{"compound": "initially bare diamond(100), with symmetric dimers (2×1), after adsorbing 7.9 HF per nm²", "system": "removal of one surface atom as CF2(g), surface area of 1.01 nm² per cell", "method": "r2SCAN+rVV10", "remark": "not checked against measurements; an upper bound; r2SCAN+rVV10's magnetism here may be an artefact", "ΔE_removal at the most favorable site found, with any ligands drawn from the surface [eV]": 8.45}
{"compound": "amorphous In-Ga oxide (In:Ga = 1:1)", "system": "O atom (bonded to 3 In and 1 Ga; 3.58 Å from the defect) at interstitial H (charge +1; as a hydroxyl; nearest metals Ga at 2.4 Å, Ga at 2.5 Å, Ga at 2.5 Å, Ga at 2.6 Å and In at 3.2 Å)", "method": "DFT-r2SCAN", "remark": "not checked against measurements; a learned potential made the glass; without the cell's charged background, about 0.2 eV higher per unit of positive charge; with the core hole its sign may differ", "ΔEB(O 1s, initial state) with respect to the pristine-film O average [eV]": -0.04, "initial-state chemical shift of the O 1s XPS binding energy from the same atom's defect-free value [eV]": -0.04}
{"compound": "thermal-mode ALD Ni on Ni(111) (precursor: Ni(CO)4, co-reactant: HCHO)", "system": "doses: 10 Pa for 2 s then 100 Pa for 10 s, with 5 s purges", "method": "a mean-field microkinetic model on optB88-vdW//rev-vdW-DF2 (worse than guessing on published processes)", "remark": "this model missed its lab check; the model has no sink for the precursor's carbon, so any that stays limits growth; saturation is unsure, as dense layers rebuild the surface; unlimited, CVD-like growth from an endless supply of gas, with solid C favoured; not yet steady", "net Ni gain per ALD cycle at a substrate temperature of 300 °C [atoms/nm²]": 86000}
{"compound": "AlN(0001), with three F for every four top Al atoms", "system": "intact adsorbed acetic acid, coverage 1.00 per nm²", "method": "r2SCAN on r2SCAN+rVV10 geometries", "remark": "the slab has an unscreened polarization field; a bond of the surface opens", "ΔVL on adsorption with respect to the adsorbate-free substrate [eV]": -0.28}
{"compound": "α-quartz SiO2", "space_group": "P3221", "system": "Cd on Si's site, charge -1, spin 1/2, about C1 symmetry, nucleus: Cd with 4 O at 2.03 to 2.40 Å, part of the defect, 2.4 Å from the atom with the most spin", "method": "r2SCAN on HSE06 geometries", "remark": "the isotropic part lacks core polarization", "A_iso(¹¹¹Cd) [MHz]": 49.0, "anisotropic ¹¹¹Cd hyperfine coupling constant b (A∥ = a + 2b) [MHz]": 3.11}
{"compound": "cobalt interstitial in amorphous TeO2", "system": "charge state 0, averaged over the lowest-energy site in each cell", "method": "DFT-r2SCAN", "remark": "a learned potential made the glass", "q_Bader(Co) [e]": 1.25, "total spin moment of the cell [μ_B]": 3}
{"compound": "abstraction reaction NH2 + Cu(Me-amd) → NH3 + Cu(CH3NC(CH3)NCH2) (gas phase)", "system": "Me-amd: N,N'-dimethylacetamidinate", "method": "transition-state theory with Eckart tunneling on PBE0-D3(BJ)//ωB97X-D3(BJ)", "remark": "not checked against measurements; in ωB97M-V at 300 °C it's limited by collisions, so only an upper bound; overstated, as the saddle lies below the reactants; the pair may be trapped as a complex", "log₁₀[k∞(100 °C)/(cm³ molec⁻¹ s⁻¹)]": -9.2, "log₁₀[k∞(200 °C)/(cm³ molec⁻¹ s⁻¹)]": -9.2, "log₁₀[k∞(300 °C)/(cm³ molec⁻¹ s⁻¹)]": -9.1, "log₁₀[k∞(400 °C)/(cm³ molec⁻¹ s⁻¹)]": -9.1}
{"compound": "initially bare Ta(110), after adsorbing 9.8 Cl per nm²", "system": "removal of one surface atom as TaCl3(g), 0.92 nm² cell", "method": "r2SCAN+rVV10", "remark": "not checked against measurements; an upper bound", "ΔE_removal at the most favorable site found, with any ligands drawn from the surface [eV]": 7.38}
{"compound": "β-silicon nitride", "space_group": "P63/m", "system": "carbon–titanium complex (C_Si–Ti_Si), total magnetization (μB): 1 for q = +1, 0 for q = 0, metastable minimum for q = 0", "method": "DFT-HSE06", "mass-weighted displacement ΔQ between charge states +1 and 0 [amu^½ Å]": 1.30, "max. atomic displacement, +1/0 [angstrom]": 0.16}
{"compound": "tetragonal niobium nitride Nb4N3", "space_group": "I4/mmm", "system": "gallium diffusion via vacancies, Nb-site substitutional–vacancy pair, vacancy also on the Nb site", "method": "DFT-r2SCAN", "remark": "this method missed its lab check", "Q at fixed vacancy concentration [eV]": 3.30}
{"compound": "cubic platinum", "space_group": "Fm-3m", "system": "free-standing 1.13 nm thick (111) film, 5 atomic layers thick, top surface covered by an ordered oxygen overlayer at 7.5 atoms nm⁻², T = 300 K, current ∥ [10-1], from atomic-sphere projections", "method": "DFT-PBEsol", "ballistic conductance fraction on the O adatoms [%]": 1.3, "fraction of the ballistic conductance carried by layer 1 from the top [%]": 9.8, "fraction of the ballistic conductance carried by layer 2 from the top [%]": 19.4, "fraction of the ballistic conductance carried by layer 3 from the top [%]": 22.0, "fraction of the ballistic conductance carried by layer 4 from the top [%]": 25.4, "fraction of the ballistic conductance carried by layer 5 from the top [%]": 22.2}
{"compound": "polar-oriented GaN with Si3N4 overlayers", "system": "N vacancy (charge +3; 5.1 Å into the amorphous Si3N4 from the interface at the Ga face (0001) of GaN; nearest its centre are N at 2.6 Å, Si at 2.7 Å and N at 2.8 Å) in a stack", "method": "PBEsol on HSE06 geometries", "remark": "atoms' shifts narrowly missed their lab check; one small model of the interface; includes a wider rearrangement of the stack; a lower structure may be missing", "N 1s ΔBE due to the defect (initial state, single atom, r = 2.6 Å from the defect centre) [eV]": 1.61, "Si 2p ΔBE due to the defect (initial state, single atom, r = 2.7 Å from the defect centre) [eV]": 1.33, "N 1s ΔBE due to the defect (initial state, single atom, r = 2.8 Å from the defect centre) [eV]": 1.14, "initial-state N 1s binding-energy shift caused by the defect (one atom 3.0 Å from the defect's centre, the 4th highest in value of 4 sorts there) [eV]": 0.32, "defect-induced initial-state N 1s binding-energy shift for one atom 3.0 Å from the defect center (3rd highest value among 4 site types at that distance) [eV]": 0.84, "initial-state N 1s BE shift due to the defect for the atom with the 2nd highest of 4 distinct values 3.0 Å from its center [eV]": 0.98}
{"compound": "Pd_3 supported on non-terminated Si(100) with a p(2×2) buckled-dimer structure", "system": "lowest-energy isomer identified, without surface reaction", "method": "DFT-PBEsol", "remark": "the same calculation in r2SCAN+rVV10 missed its lab check; rests on an intact structure that is metastable against reacting with the surface; the flat form isn't level", "energy per atom relative to the bulk metal [eV]": -0.08, "E_bind per atom, free-atom reference (positive = stable) [eV]": 4.52}
{"compound": "(-111)-oriented monoclinic HfO2 with a hydroxylated surface holding 2.3 terminal OH, 2.3 bridged OH and 2.3 H2O per square nanometre", "system": "surface Hf atom (bonded to 6 O, and to Br of the adsorbate; 1.9 Å below the adsorbate-free surface's top heavy atom) beside reacted HBr (split into Br (on Hf) and H (on O)), at a coverage of 0.76/nm²", "method": "HSE06 ΔSCF on r2SCAN+rVV10 geometries", "remark": "its lab check passed, but had no case like this; its calibration, in a metal, may not carry over; other products may be lower; less sure for a transition metal in a compound", "Hf 4f7/2 BE (vs. E_vac of the adsorbate-free surface, one-point calibration to experiment) [eV]": 21.01}
{"compound": "surface reaction CH2OH* → CHOH* + H* on aluminum-terminated D023-ZrAl3(110)", "method": "harmonic transition-state theory on r2SCAN+rVV10//rev-vdW-DF2", "remark": "the same calculation in rev-vdW-DF2 missed its lab check on barriers", "log10 of the forward rate constant in s⁻¹ at 200 °C": -2.1, "log10 of the forward rate constant in s⁻¹ at 300 °C": 0.4, "log10 of the forward rate constant in s⁻¹ at 400 °C": 2.3, "log10(k_rev/s⁻¹) at 300 °C, per site at unit coverages": 6.6}
{"compound": "rock-salt PbSe", "space_group": "Fm-3m", "system": "interstitial Ti", "method": "DFT-HSE06", "remark": "a lower state may be missing; spin-orbit coupling matters here, and is left out; less sure for a partly filled d or f shell; a charge may not be stable; this method missed its lab check", "transition level ε(4+/3+) measured from the VBM [eV]": 0.27, "transition level ε(4+/3+) measured down from the CBM [eV]": 0.45}